SiMe3(NHSiMe3) adsorbed on bare NiSi(010), in the setting Pnma, whose b is the shortest axis, coverage 0.44 per nm², intact by vdW-DF2 (remark: not checked against measurements; the thin slab distorts; the surface is metastable, as it has a lower form; at best metastable, as a reacted form is lower in r2SCAN+rVV10) => ΔE<sub>ads</sub> (negative means binding) -0.55 eV
ZrCl4 adsorbed on GaN(0001), with NH2 on three in four of the top Ga atoms and NH3 on the rest, coverage 0.95 per nm², intact by HSE06-D3//r2SCAN+rVV10 (remark: not checked against measurements; the slab has an unscreened polarization field) => ΔE<sub>ads</sub> (negative means binding) -1.97 eV
HN(CH<sub>3</sub>)<sub>2</sub> on the Al-terminated (100) surface of RuAl by optB88-vdW//rev-vdW-DF2 (remark: the same calculation in rev-vdW-DF2 missed its lab check) => binding energy to the surface (negative if bound) -1.18 eV, ΔE<sub>form</sub> with CH<sub>4</sub>, NH<sub>3</sub> and H<sub>2</sub> gases as the energy reference 0.70 eV
HfCp2Cl2 adsorbed on bare TiN(100), coverage 0.86 per nm², intact by r2SCAN+rVV10 (remark: this method missed its lab check; the program warned about an electronic state) => ΔE<sub>ads</sub> (negative means binding) -1.25 eV
cyclo[C(CH2CH3)CH2CH2CH2CH] adsorbed on Ir(111) by RPBE//rev-vdW-DF2 (remark: the same calculation in rev-vdW-DF2 missed its lab check) => binding energy to the surface (negative if bound) 0.36 eV, formation energy relative to CH<sub>4</sub>(g) and H<sub>2</sub>(g) 7.15 eV
BCl<sub>3</sub> adsorbed on fluorinated rutile SnO<sub>2</sub>(110) with 4.7 terminal and 4.7 bridging F per nm², coverage 0.78 per nm², intact by r2SCAN+rVV10 (remark: not checked against measurements; depends on the slab's thickness; at best metastable, as a reacted form is lower in r2SCAN+rVV10) => ΔE<sub>ads</sub> (negative means binding) -0.42 eV
H<sub>2</sub>O on the Si/Ti-terminated C54 TiSi<sub>2</sub>(131) surface (a < b < c setting) by RPBE//rev-vdW-DF2 (remark: the same calculation in rev-vdW-DF2 missed its lab check) => binding energy to the surface (negative if bound) -0.74 eV
SiH<sub>3</sub>Cl adsorbed on the silicon-terminated (112) face of tetragonal MoSi<sub>2</sub> already covered with 19.4 molybdenum atoms per square nanometer, 1.24 nm² cell by rev-vdW-DF2 (remark: this method missed its lab check on clean surfaces; an adsorbed state may be short-lived; it may split as it lands) => binding energy to the surface (negative if bound) -0.92 eV
BuNH2 adsorbed on amorphous Si3N4 with 4.3 NH2 and 4.3 NH per nm², coverage 0.86 per nm², intact by ωB97M-V//r2SCAN+rVV10 (remark: not checked against measurements; one small patch, and a learned potential made the glass; the surface is metastable, as it has a lower form; a bond of the surface opens) => ΔE<sub>ads</sub> (negative means binding) -0.91 eV
PH3 adsorbed on bare amorphous InGaZnO4, coverage 0.86 per nm², intact by RPBE-D3//r2SCAN+rVV10 (remark: not checked against measurements; one small patch, and a learned potential made the glass) => ΔE<sub>ads</sub> (negative means binding) -1.04 eV
molecularly adsorbed 1,3-cyclopentadiene on Pt(111) by RPBE//rev-vdW-DF2 (remark: the same calculation in rev-vdW-DF2 missed its lab check) => binding energy to the surface (negative if bound) -0.87 eV, formation energy relative to CH<sub>4</sub>(g) and H<sub>2</sub>(g) 5.63 eV
N<sub>2</sub>H<sub>4</sub> adsorbed on the Rh(111) surface with 1.3 preadsorbed acetylacetonate ligands per nm², 1.57 nm² cell, acac: acetylacetonate by rev-vdW-DF2 (remark: this method missed its lab check on clean surfaces) => binding energy to the surface (negative if bound) -1.79 eV
Ta(NMe2)5 adsorbed on W(110), with half a layer of O in threefold hollows (2×1), coverage 0.88 per nm², intact by r2SCAN+rVV10 (remark: not checked against measurements) => ΔE<sub>ads</sub> (negative means binding) -1.38 eV
MgCp2 adsorbed on fluorinated β-Ga2O3(010), with 2.9 terminal F and 8.7 bridging F per nm², coverage 0.73 per nm², intact by ωB97M-V//r2SCAN+rVV10 (remark: not checked against measurements; partly dissociated, with a bond stretched by over 18%; the surface is metastable, as it has a lower form; a bond of the surface opens) => ΔE<sub>ads</sub> (negative means binding) -3.38 eV
HCOOH(ads) on surface-fluorinated wurtzite-structure ZnO(10-10) with 11.9 F per 100 Å², coverage 0.75 per nm², intact by rev-vdW-DF2//r2SCAN+rVV10 (remark: not checked against measurements; the surface is metastable, as it has a lower form; at best metastable, as a reacted form is lower in r2SCAN+rVV10) => ΔE<sub>ads</sub> (negative means binding) -0.94 eV
BCl3 adsorbed on Si0.5Ge0.5(100)-(2×1), with one Cl on each dimer atom, coverage 0.82 per nm², intact by RPBE-D3//r2SCAN+rVV10 (remark: not checked against measurements; one random arrangement of the alloy) => ΔE<sub>ads</sub> (negative means binding) -0.22 eV
iPrOH adsorbed on bare β-Mo2N(001), coverage 0.69 per nm², intact by r2SCAN+rVV10 (remark: this method missed its lab check; the surface is metastable, as it has a lower form) => ΔE<sub>ads</sub> (negative means binding) -1.20 eV
EtSH adsorbed on bare hexagonal La2O3(0001), coverage 0.83 per nm², intact by r2SCAN+rVV10 (remark: not checked against measurements; at best metastable, as a reacted form is lower in r2SCAN+rVV10) => ΔE<sub>ads</sub> (negative means binding) -0.61 eV
cyclo[CH2CH2CH2CH2CH2] adsorbed on Al/Sc-terminated Al3Sc(111) by r2SCAN+rVV10//rev-vdW-DF2 (remark: the same calculation in rev-vdW-DF2 missed its lab check) => binding energy to the surface (negative if bound) -0.49 eV, formation energy relative to CH<sub>4</sub>(g) and H<sub>2</sub>(g) 3.44 eV
BF<sub>3</sub>/m-HfO<sub>2</sub>(-111) (clean surface), coverage 0.76 per nm², intact by rev-vdW-DF2//r2SCAN+rVV10 (remark: not checked against measurements) => ΔE<sub>ads</sub> (negative means binding) -2.15 eV
CH<sub>3</sub>NH<sub>2</sub> on the Al-terminated (110) surface of Al<sub>3</sub>Ta by rev-vdW-DF2 (remark: this method missed its lab check) => binding energy to the surface (negative if bound) -1.09 eV, ΔE<sub>form</sub> with CH<sub>4</sub>, NH<sub>3</sub> and H<sub>2</sub> gases as the energy reference -0.05 eV
HCHO adsorbed on Cu(111) by optB88-vdW//rev-vdW-DF2 (remark: the same calculation in rev-vdW-DF2 missed its lab check) => binding energy to the surface (negative if bound) -0.30 eV, ΔE<sub>form</sub> with CH<sub>4</sub>, H<sub>2</sub>O and H<sub>2</sub> gases as the energy reference 1.97 eV
SiCl<sub>4</sub> on the (101) surface of α-cristobalite SiO<sub>2</sub> carrying 4.9 OCH<sub>3</sub> groups per nm², coverage 0.61 per nm², intact by CCSD(T)-corrected RPA+rSE//r2SCAN+rVV10 (remark: not checked against measurements; distant slab atoms move, so it may depend on the cell's size; at best metastable, as a reacted form is lower in r2SCAN+rVV10) => ΔE<sub>ads</sub> (negative means binding) -0.36 eV
Si/Ti-terminated Ti<sub>5</sub>Si<sub>3</sub>(0001) with adsorbed CH<sub>3</sub> by rev-vdW-DF2 (remark: this method missed its lab check; the program warned about an electronic state) => binding energy to the surface (negative if bound) -3.22 eV, formation energy relative to CH<sub>4</sub>(g) and H<sub>2</sub>(g) -0.76 eV
atomic Cl adsorbed on bare α-MoO3(010), coverage 0.77 per nm² by rev-vdW-DF2//r2SCAN+rVV10 (remark: not checked against measurements) => ΔE<sub>ads</sub> (negative means binding) -0.20 eV, adsorption energy using one-half the total energy of free Cl<sub>2</sub> as the zero 1.21 eV
SiH<sub>3</sub> on an otherwise clean Mo(110) surface, coverage 0.89 per nm², intact by RPBE (remark: the same calculation in r2SCAN+rVV10 missed its lab check; at best metastable, as a reacted form is lower in r2SCAN+rVV10) => ΔE<sub>ads</sub> (negative means binding) -3.23 eV
Al/Rh-terminated RhAl(110) with adsorbed CH<sub>3</sub>F by RPBE//rev-vdW-DF2 (remark: the same calculation in rev-vdW-DF2 missed its lab check) => binding energy to the surface (negative if bound) 0.12 eV, ΔE<sub>form</sub> with CH<sub>4</sub>, HF and H<sub>2</sub> gases as the energy reference 1.33 eV
Al(dmap)Cl2 adsorbed on Al/Ni-terminated NiAl(110), dmap: 1-dimethylamino-2-propoxide by r2SCAN+rVV10//rev-vdW-DF2 (remark: the same calculation in rev-vdW-DF2 missed its lab check; an adsorbate has partly split) => binding energy to the surface (negative if bound) -1.87 eV, formation energy (against Al(s), CH4(g), H2O(g), NH3(g), HCl(g) and H2(g)) -1.03 eV
atomic Cl adsorbed on hydroxylated anatase TiO2(001), with 4.7 terminal OH per nm², coverage 0.78 per nm² by r2SCAN+rVV10 (remark: not checked against measurements; the real surface's reconstruction is left out) => ΔE<sub>ads</sub> (negative means binding) -0.67 eV, adsorption energy using one-half the total energy of free Cl<sub>2</sub> as the zero 0.64 eV
O<sub>2</sub> adsorbed on Ru(0001) already carrying 5.9 C<sub>2</sub>H<sub>5</sub> adsorbates per square nanometre, 1.02 nm² cell by r2SCAN+rVV10//rev-vdW-DF2 (remark: the same calculation in rev-vdW-DF2 missed its lab check on clean surfaces; an adsorbed state may be short-lived) => binding energy to the surface (negative if bound) -1.80 eV
Cl adatom on H-terminated Si(111), each top Si atom bearing one H, coverage 0.87 per nm² by rev-vdW-DF2//r2SCAN+rVV10 (remark: not checked against measurements; a bond of the surface opens) => ΔE<sub>ads</sub> (negative means binding) -1.60 eV, adsorption energy using one-half the total energy of free Cl<sub>2</sub> as the zero -0.19 eV
adsorbed H<sub>2</sub>S on clean InP(110), coverage 0.68 per nm², intact by ωB97M-V//r2SCAN+rVV10 (remark: the same calculation in r2SCAN+rVV10 missed its lab check) => ΔE<sub>ads</sub> (negative means binding) -0.79 eV